Relaxed structures from a DFT study of the ligand transfer F* + Si(CH3)3(OCH3) → OCH3* + SiF(CH3)3, which hands OCH3 to a top Si atom (originally bonded to 3 O and 1 F) on α-cristobalite SiO2(101) with 4.9 F per nm²

They can include metastable forms and reference structures, such as a clean host or a free molecule. Learned potentials proposed many of the starting structures, and made any amorphous part.

A slab (C4F8H20O57Si33), relaxed in r2SCAN+rVV10 with the first 40 atoms held:
122
Lattice="12.8567 0 0 -2.0524 12.6918 0 0 0 25" pbc="T T F"
H 7.08 2.814 6
H 3.353 5.987 6
H -0.375 9.16 6
H 8.755 12.333 6
H 1.73 0.184 6.474
H 10.859 3.357 6.474
H 7.132 6.53 6.474
H 3.405 9.703 6.474
O 5.86 1.102 7.332
O 2.133 4.275 7.332
O 11.262 7.448 7.332
O 7.535 10.621 7.332
Si 6.589 2.542 7.355
Si 2.862 5.715 7.355
Si -0.866 8.888 7.355
Si 8.264 12.061 7.355
Si 2.254 0.295 7.843
O 9.267 0.518 7.774
Si 11.383 3.467 7.843
O 5.539 3.691 7.774
Si 7.656 6.64 7.843
O 1.812 6.864 7.774
Si 3.929 9.813 7.843
O 10.941 10.037 7.774
O 0 2.816 7.898
O 9.129 5.989 7.898
O 5.402 9.162 7.898
O 1.675 12.335 7.898
Si 5.232 0.017 8.345
O 2.383 1.84 8.29
Si 1.505 3.19 8.345
O 11.512 5.013 8.29
Si 10.634 6.363 8.345
O 7.785 8.186 8.29
Si 6.907 9.536 8.345
O 4.058 11.358 8.29
O 7.806 2.577 8.414
O 4.078 5.75 8.414
O 0.351 8.923 8.414
O 9.481 12.096 8.414
Si 9.104 1.719 8.845
Si 5.378 4.894 8.842
Si 1.65 8.065 8.845
Si 10.779 11.237 8.845
O 10.407 2.674 8.866
O 6.681 5.848 8.865
O 2.953 9.02 8.865
O -0.775 12.192 8.866
O 5.253 0.65 9.833
O 1.534 3.811 9.837
O 10.671 6.996 9.832
O 6.925 10.147 9.842
O 8.903 1.121 10.328
O 5.177 4.3 10.323
O 1.456 7.469 10.33
O 10.576 10.641 10.329
Si 4.694 0.351 11.317
O 0.247 2.092 11.325
Si 0.992 3.527 11.33
O 9.385 5.258 11.285
Si 10.112 6.7 11.316
O 5.647 8.416 11.339
Si 6.376 9.859 11.333
O 1.924 11.593 11.284
O 3.618 1.469 11.75
O -0.058 4.68 11.745
O 9.058 7.846 11.737
Si 9.511 1.263 11.82
Si 5.79 4.418 11.814
Si 2.059 7.616 11.823
Si -1.67 10.782 11.82
O 5.331 11.015 11.75
O 10.982 0.602 11.887
O 7.273 3.781 11.865
O 3.522 6.946 11.914
O -0.199 10.123 11.885
O 9.664 2.815 12.243
O -1.53 12.332 12.249
Si 12.489 0.977 12.311
Si 8.777 4.154 12.287
O 5.917 5.963 12.268
Si 5.034 7.304 12.336
O 2.203 9.165 12.251
Si 1.311 10.501 12.295
O 5.911 0.386 12.377
O 2.207 3.567 12.39
O 11.314 6.729 12.39
O 7.597 9.906 12.387
O 8.521 0.487 12.823
Si 3.499 2.695 12.804
O 4.838 3.569 12.779
Si -0.23 5.89 12.798
O 1.057 6.851 12.824
Si 8.902 9.057 12.795
O 10.206 9.997 12.826
Si 5.166 12.236 12.795
F 8.819 4.743 13.746
F 12.518 1.545 13.777
F 5.079 7.895 13.793
F 1.349 11.096 13.751
F 3.284 2.108 14.241
F -0.418 5.315 14.244
F 8.7 8.472 14.235
F 4.962 11.665 14.24
H 6.704 3.248 14.646
H 2.574 6.181 14.647
H 7.08 6.273 15.136
O 4.188 5.04 15.168
C 3.16 5.946 15.536
H 5.545 2.332 15.613
C 6.261 3.156 15.638
H 3.563 6.884 15.936
C 6.665 6.153 16.138
Si 5.455 4.736 16.204
H 7.064 2.885 16.33
H 2.489 5.504 16.279
H 6.202 7.102 16.419
H 7.503 5.98 16.819
C 4.794 4.528 17.937
H 4.056 3.723 17.983
H 4.32 5.439 18.309
H 5.602 4.277 18.627

A slab (C4F8H20O57Si33), relaxed in r2SCAN+rVV10 with the first 40 atoms held:
122
Lattice="12.8567 0 0 -2.0524 12.6918 0 0 0 25" pbc="T T F"
H 7.08 2.814 6
H 3.353 5.987 6
H -0.375 9.16 6
H 8.755 12.333 6
H 1.73 0.184 6.474
H 10.859 3.357 6.474
H 7.132 6.53 6.474
H 3.405 9.703 6.474
O 5.86 1.102 7.332
O 2.133 4.275 7.332
O 11.262 7.448 7.332
O 7.535 10.621 7.332
Si 6.589 2.542 7.355
Si 2.862 5.715 7.355
Si -0.866 8.888 7.355
Si 8.264 12.061 7.355
Si 2.254 0.295 7.843
O 9.267 0.518 7.774
Si 11.383 3.467 7.843
O 5.539 3.691 7.774
Si 7.656 6.64 7.843
O 1.812 6.864 7.774
Si 3.929 9.813 7.843
O 10.941 10.037 7.774
O 0 2.816 7.898
O 9.129 5.989 7.898
O 5.402 9.162 7.898
O 1.675 12.335 7.898
Si 5.232 0.017 8.345
O 2.383 1.84 8.29
Si 1.505 3.19 8.345
O 11.512 5.013 8.29
Si 10.634 6.363 8.345
O 7.785 8.186 8.29
Si 6.907 9.536 8.345
O 4.058 11.358 8.29
O 7.806 2.577 8.414
O 4.078 5.75 8.414
O 0.351 8.923 8.414
O 9.481 12.096 8.414
Si 9.104 1.719 8.843
Si 5.378 4.892 8.846
Si 1.649 8.065 8.846
Si 10.779 11.238 8.845
O 10.408 2.673 8.865
O 6.68 5.849 8.864
O 2.953 9.02 8.865
O -0.774 12.193 8.866
O 5.254 0.648 9.833
O 1.534 3.812 9.837
O 10.669 7.016 9.821
O 6.922 10.147 9.842
O 8.903 1.117 10.326
O 5.194 4.296 10.33
O 1.45 7.472 10.333
O 10.574 10.644 10.33
Si 4.69 0.371 11.32
O 0.238 2.105 11.329
Si 0.984 3.539 11.329
O 9.369 5.279 11.251
Si 10.095 6.721 11.298
Si 6.366 9.881 11.334
O 1.913 11.618 11.31
O 5.616 8.451 11.358
O 3.628 1.511 11.732
O -0.066 4.696 11.734
O 9.042 7.867 11.718
O 5.335 11.055 11.738
Si 9.512 1.279 11.814
Si 5.794 4.437 11.827
Si 2.044 7.622 11.83
Si -1.677 10.79 11.823
O 10.978 0.608 11.895
O 7.277 3.805 11.912
O 3.508 6.954 11.92
O -0.205 10.132 11.892
O 9.678 2.835 12.209
O 2.193 9.175 12.25
O -1.534 12.341 12.249
Si 12.486 0.987 12.315
Si 8.796 4.177 12.279
O 5.912 5.991 12.252
Si 5.016 7.322 12.343
Si 1.303 10.511 12.307
O 5.906 0.414 12.382
O 2.195 3.582 12.395
O 11.299 6.753 12.368
O 7.586 9.924 12.391
O 8.515 0.526 12.829
Si 3.496 2.722 12.802
O 4.83 3.609 12.801
Si -0.254 5.907 12.784
O 1.038 6.861 12.832
Si 8.89 9.069 12.788
O 10.195 10.007 12.827
Si 5.165 12.267 12.792
F 8.922 4.778 13.726
F 12.52 1.554 13.782
F 5.069 7.88 13.812
F 1.338 11.089 13.77
F 3.286 2.102 14.227
F -0.492 5.325 14.221
F 8.689 8.47 14.222
F 4.962 11.688 14.234
H 6.445 3.579 14.941
H 6.609 5.343 14.881
H 1.898 5.98 15.08
O 3.666 4.943 15.226
H 1.726 4.222 15.275
C 6.42 4.492 15.539
C 2.3 5.101 15.583
H 7.248 4.446 16.25
Si 4.797 4.691 16.419
H 4.321 2.283 16.74
H 2.159 5.235 16.661
H 5.091 7.082 16.974
C 4.364 3.159 17.391
C 4.854 6.18 17.543
H 3.395 3.252 17.888
H 3.907 6.349 18.06
H 5.109 2.965 18.166
H 5.624 6.057 18.309

A slab (C4F8H20O57Si33), relaxed in r2SCAN+rVV10 with the first 40 atoms held:
122
Lattice="12.8567 0 0 -2.0524 12.6918 0 0 0 25" pbc="T T F"
H 7.08 2.814 6
H 3.353 5.987 6
H -0.375 9.16 6
H 8.755 12.333 6
H 1.73 0.184 6.474
H 10.859 3.357 6.474
H 7.132 6.53 6.474
H 3.405 9.703 6.474
O 5.86 1.102 7.332
O 2.133 4.275 7.332
O 11.262 7.448 7.332
O 7.535 10.621 7.332
Si 6.589 2.542 7.355
Si 2.862 5.715 7.355
Si -0.866 8.888 7.355
Si 8.264 12.061 7.355
Si 2.254 0.295 7.843
O 9.267 0.518 7.774
Si 11.383 3.467 7.843
O 5.539 3.691 7.774
Si 7.656 6.64 7.843
O 1.812 6.864 7.774
Si 3.929 9.813 7.843
O 10.941 10.037 7.774
O 0 2.816 7.898
O 9.129 5.989 7.898
O 5.402 9.162 7.898
O 1.675 12.335 7.898
Si 5.232 0.017 8.345
O 2.383 1.84 8.29
Si 1.505 3.19 8.345
O 11.512 5.013 8.29
Si 10.634 6.363 8.345
O 7.785 8.186 8.29
Si 6.907 9.536 8.345
O 4.058 11.358 8.29
O 7.806 2.577 8.414
O 4.078 5.75 8.414
O 0.351 8.923 8.414
O 9.481 12.096 8.414
Si 9.103 1.719 8.844
Si 5.376 4.891 8.848
Si 1.648 8.065 8.843
Si 10.778 11.238 8.845
O 10.407 2.673 8.866
O 6.68 5.846 8.866
O 2.954 9.018 8.866
O -0.774 12.192 8.865
O 5.283 0.641 9.831
O 1.533 3.815 9.838
O 10.664 6.986 9.835
O 6.948 10.179 9.828
O 8.89 1.125 10.328
O 5.172 4.304 10.338
O 1.433 7.477 10.329
O 10.576 10.643 10.33
Si 4.706 0.376 11.312
O 0.211 2.108 11.299
Si 0.979 3.531 11.329
O 9.378 5.275 11.334
Si 10.121 6.711 11.328
O 5.669 8.439 11.273
Si 6.391 9.885 11.313
O 1.896 11.639 11.305
O 3.678 1.555 11.683
O 9.074 7.868 11.737
O 5.332 11.026 11.736
Si 9.497 1.269 11.819
Si 5.77 4.447 11.835
O -0.053 4.696 11.755
Si 2.055 7.637 11.812
Si -1.676 10.8 11.821
O 10.965 0.604 11.879
O 7.247 3.797 11.902
O 3.534 6.993 11.851
O -0.206 10.141 11.897
O 9.642 2.82 12.246
O 2.197 9.19 12.233
O -1.535 12.355 12.235
Si 12.471 0.992 12.293
Si 8.758 4.161 12.318
O 5.912 6.002 12.257
Si 5.043 7.352 12.28
Si 1.303 10.524 12.303
O 5.909 0.391 12.388
O 2.178 3.536 12.403
O 11.342 6.758 12.38
O 7.595 9.916 12.386
O 8.515 0.49 12.829
Si 3.497 2.71 12.807
O 4.79 3.67 12.847
Si -0.212 5.909 12.808
O 1.091 6.854 12.836
Si 8.905 9.074 12.796
O 10.199 10.027 12.835
Si 5.163 12.235 12.794
F 5.085 7.968 13.728
F 12.496 1.566 13.757
F 8.797 4.722 13.786
F 1.35 11.095 13.768
H 3.404 6.058 14.137
F 3.344 1.977 14.183
F 8.706 8.484 14.235
F 4.961 11.65 14.234
F -0.441 5.35 14.253
C 3.538 5.668 15.143
O 2.707 4.533 15.271
H 4.595 5.417 15.286
H 1.326 1.835 15.829
H 3.268 6.461 15.849
H 0.14 3.124 16.041
C 1.012 2.644 16.488
H 4.238 2.239 16.781
Si 2.375 3.87 16.763
H 0.701 2.201 17.437
C 3.909 3.048 17.436
H 4.735 3.757 17.539
H 0.997 5.8 17.481
C 1.816 5.226 17.92
H 2.619 5.921 18.175
H 3.722 2.623 18.425
H 1.452 4.797 18.857

A slab (CF7H11O57Si32), relaxed in r2SCAN+rVV10 with the first 40 atoms held:
108
Lattice="12.8567 0 0 -2.0524 12.6918 0 0 0 25" pbc="T T F"
H 7.08 2.814 6
H 3.353 5.987 6
H -0.375 9.16 6
H 8.755 12.333 6
H 1.73 0.184 6.474
H 10.859 3.357 6.474
H 7.132 6.53 6.474
H 3.405 9.703 6.474
O 5.86 1.102 7.332
O 2.133 4.275 7.332
O 11.262 7.448 7.332
O 7.535 10.621 7.332
Si 6.589 2.542 7.355
Si 2.862 5.715 7.355
Si -0.866 8.888 7.355
Si 8.264 12.061 7.355
Si 2.254 0.295 7.843
O 9.267 0.518 7.774
Si 11.383 3.467 7.843
O 5.539 3.691 7.774
Si 7.656 6.64 7.843
O 1.812 6.864 7.774
Si 3.929 9.813 7.843
O 10.941 10.037 7.774
O 0 2.816 7.898
O 9.129 5.989 7.898
O 5.402 9.162 7.898
O 1.675 12.335 7.898
Si 5.232 0.017 8.345
O 2.383 1.84 8.29
Si 1.505 3.19 8.345
O 11.512 5.013 8.29
Si 10.634 6.363 8.345
O 7.785 8.186 8.29
Si 6.907 9.536 8.345
O 4.058 11.358 8.29
O 7.806 2.577 8.414
O 4.078 5.75 8.414
O 0.351 8.923 8.414
O 9.481 12.096 8.414
Si 9.104 1.719 8.844
Si 5.376 4.891 8.846
Si 1.65 8.065 8.844
Si 10.779 11.238 8.845
O 10.407 2.674 8.866
O 6.68 5.847 8.865
O 2.953 9.02 8.866
O -0.774 12.192 8.866
O 5.269 0.648 9.831
O 1.533 3.817 9.833
O 10.666 6.994 9.833
O 6.935 10.165 9.834
O 8.902 1.124 10.33
O 5.174 4.295 10.329
O 1.449 7.474 10.331
O 10.576 10.647 10.332
Si 4.699 0.395 11.318
O 0.232 2.121 11.332
Si 0.989 3.55 11.329
O 9.362 5.291 11.32
Si 10.11 6.722 11.322
O 5.64 8.46 11.326
Si 6.382 9.895 11.324
O 1.906 11.648 11.321
O 3.669 1.56 11.717
O -0.057 4.715 11.728
O 9.067 7.883 11.73
O 5.339 11.054 11.737
Si 9.513 1.283 11.818
Si 5.779 4.444 11.822
Si 2.058 7.633 11.82
Si -1.671 10.804 11.821
O 10.981 0.618 11.892
O 7.254 3.789 11.888
O 3.526 6.97 11.895
O -0.2 10.143 11.891
O 9.66 2.838 12.23
O 5.928 6.002 12.231
O 2.205 9.19 12.227
O -1.526 12.356 12.239
Si 12.488 0.998 12.315
Si 8.76 4.168 12.304
Si 5.037 7.336 12.309
Si 1.308 10.521 12.3
O 5.914 0.419 12.386
O 2.196 3.593 12.39
O 11.322 6.76 12.386
O 7.597 9.935 12.385
O 8.522 0.519 12.833
Si 3.488 2.731 12.836
O 4.806 3.674 12.841
Si -0.225 5.915 12.793
O 1.07 6.87 12.835
Si 8.903 9.086 12.794
O 10.204 10.03 12.835
Si 5.17 12.266 12.79
F 12.51 1.552 13.786
F 8.796 4.728 13.774
F 5.08 7.896 13.779
F 1.35 11.079 13.774
F -0.432 5.327 14.231
F 8.694 8.496 14.231
F 4.955 11.689 14.234
O 3.213 2.156 14.303
H 4.333 0.528 14.941
H 5.129 2.114 15.126
C 4.178 1.58 15.184
H 3.786 1.66 16.196
